PbRb₂F₂I₄ (I4/mmm, tetragonal) by SevenNet-l3i5 (machine-learned potential) (remark: without LO-TO splitting) => highest-frequency Γ mode without LO–TO splitting 379 1/cm
iron palladium (Pmma, orthorhombic) by PBEsol (remark: without LO-TO splitting) => highest-frequency Γ mode without LO–TO splitting 243 1/cm
calcium pyroantimonate (P2₁, monoclinic) by PBEsol (remark: without LO-TO splitting) => highest-frequency Γ mode without LO–TO splitting 757 1/cm
Ti₃HfC₂N₂ (R3̄m, rhombohedral) by PBEsol (remark: without LO-TO splitting) => highest-frequency Γ mode without LO–TO splitting 702 1/cm
Ga₆ScMg₅La₃ (F222, orthorhombic) by MACE-MPA-0 (machine-learned potential) (remark: without LO-TO splitting) => highest-frequency Γ mode without LO–TO splitting 242 1/cm
Bi₁₀NbZrLa₆ (P3̄1m, trigonal) by PET-OMAD-S (machine-learned potential) (remark: without LO-TO splitting) => highest-frequency Γ mode without LO–TO splitting 166 1/cm
PbAg₆Mg₅ (Immm, orthorhombic) by PBEsol (remark: without LO-TO splitting) => highest-frequency Γ mode without LO–TO splitting 264 1/cm
rubidium uranate (Cmmm, orthorhombic) by r2SCAN (remark: without LO-TO splitting) => highest-frequency Γ mode without LO–TO splitting 692 1/cm
Pt₃Co (Cmmm, orthorhombic) by LDA (remark: without LO-TO splitting) => highest-frequency Γ mode without LO–TO splitting 231 1/cm
Co₃NbSi₂ (P4/mmm, tetragonal) by SevenNet-0 (machine-learned potential) (remark: without LO-TO splitting) => highest-frequency Γ mode without LO–TO splitting 318 1/cm
Co₆FePt (Cmmm, orthorhombic) by PBEsol (remark: without LO-TO splitting) => highest-frequency Γ mode without LO–TO splitting 276 1/cm
Sn₂Hg₂SeTe₃ (C2/m, monoclinic) by MACE-MPA-0 (machine-learned potential) (remark: without LO-TO splitting) => highest-frequency Γ mode without LO–TO splitting 113 1/cm
PbGaIO₆ (P312, trigonal) by PBEsol (remark: without LO-TO splitting) => highest-frequency Γ mode without LO–TO splitting 666 1/cm
TiYF₆ (Fm3̄m, cubic) by SevenNet-l3i5 (machine-learned potential) (remark: without LO-TO splitting) => highest-frequency Γ mode without LO–TO splitting 621 1/cm
In₃NiMn₂ (P4/mmm, tetragonal) by MACE-MPA-0 (machine-learned potential) (remark: without LO-TO splitting) => highest-frequency Γ mode without LO–TO splitting 169 1/cm
Bi₄LiSb₃O₁₄ (C2/c, monoclinic) by PBEsol (remark: without LO-TO splitting) => highest-frequency Γ mode without LO–TO splitting 728 1/cm
Zn8Se5STe2 (F222) by PET-MAD-S 1.6 (machine-learned potential) (remark: without LO-TO splitting) => highest-frequency Γ mode without LO–TO splitting 235 1/cm
PtAu3Pd3Al (C2/c) by PBEsol (remark: without LO-TO splitting) => highest-frequency Γ mode without LO–TO splitting 240 1/cm
NaGaCr2O8 (C2/m) by PET-MAD-S 1.6+D3(BJ) (machine-learned potential) (remark: without LO-TO splitting) => highest-frequency Γ mode without LO–TO splitting 1008 1/cm
Al₄Ag₂PtRu (P4mm, tetragonal) by PBEsol (remark: without LO-TO splitting) => highest-frequency Γ mode without LO–TO splitting 415 1/cm
Al₅NiCo₄ (P4/mmm, tetragonal) by PET-OMat-S (machine-learned potential) (remark: without LO-TO splitting) => highest-frequency Γ mode without LO–TO splitting 388 1/cm
Cd₄Fe₅Mn (P4/mmm, tetragonal) by LDA (remark: without LO-TO splitting) => highest-frequency Γ mode without LO–TO splitting 239 1/cm
Na2Zn2BiAs (P-4m2) by PBEsol (remark: without LO-TO splitting) => highest-frequency Γ mode without LO–TO splitting 232 1/cm
AlAgSr₂ (P2₁/m, monoclinic) by PBEsol (remark: without LO-TO splitting) => highest-frequency Γ mode without LO–TO splitting 242 1/cm